Calculated properties

When a sheet of VS2 (two layers, turned 180°, S over S) is calculated with LDA, the WF is 5.76 eV.

When an atomically thin sheet of PtTe (parallel bilayer, Te-on-Te stacking) is calculated with rev-vdW-DF2, the WF is 4.83 eV.

We ran PBE+D3(BJ) on an atomically thin sheet of ScBiSe₂Te (bilayer, one layer rotated by 180°, Te over deeper-lying Se) (remark: doubtful) and found that its WF is 3.89 eV.

We ran LDA on an atomically thin sheet of tantalum(IV) sulfide (TaS₂) (bilayer, 0° twist, S atop Ta) and found that its WF is 5.17 eV.

When an atomically thin sheet of NbOS (2L, θ = 0°, O-over-hollow registry) is calculated with PBE+D3(BJ) (remark: doubtful), the WF is 5.99 eV.

We ran rev-vdW-DF2 on a sheet of CdSiSeTe2 (two layers, turned 180°, Te over Se) (remark: doubtful) and found that its WF is 4.75 eV.

When an atomically thin sheet of B₂S₂Te (2L, θ = 180°, S atop B) is calculated with LDA, the WF is 3.80 eV.

When an atomically thin sheet of B₂CTe (parallel bilayer, B-on-B stacking) is calculated with LDA (remark: doubtful), the WF is 3.23 eV.